Computed values

Compound  Space group  System  Theory  Remark  Result
ruthenium  Fm3̄m, cubic  stretched equally in all directions within (110), thickness unconstrained  r²SCAN  past the first instability in r2SCAN  average in-plane true stress at 4% biaxial strain 23.5 GPa; average in-plane true stress at 6% biaxial strain 31.7 GPa; average in-plane true stress at 8% biaxial strain 37.7 GPa; average in-plane true stress at 10% biaxial strain 41.7 GPa; average in-plane true stress at 12% biaxial strain 44.2 GPa; average in-plane true stress at 14% biaxial strain 45.2 GPa
platinum dialuminide  Fm3̄m, cubic  cubic fluorite phase, isotropic in-plane tensile strain in (110), stress-free along the normal  r²SCAN  -  average in-plane true stress at 0.8% biaxial strain 1.49 GPa; average in-plane true stress at 2% biaxial strain 3.22 GPa; average in-plane true stress at 3% biaxial strain 4.16 GPa
GeTe  R3m  polar rhombohedral structure, in biaxial tension in (10-10), equal strains in the plane, free along its normal  RPBE  -  average in-plane true stress at 0.8% biaxial strain 0.37 GPa; average in-plane true stress at 2% biaxial strain 0.83 GPa; average in-plane true stress at 4% biaxial strain 1.46 GPa